First-principles data

Task: estimate the EAM (force field) result for rhombohedral Ta2PtAg3 intermetallic (R-3m).
Answer: wavenumber of the lowest-lying optical phonon at the Brillouin zone centre (negative if imaginary) -44.35 cm-1